DFT results

YPdAs (P-62m), compare: mixture by DFT-LDA -> volume in LDA 18.17 Å³ per atom, formation energy in LDA -1.265 eV per atom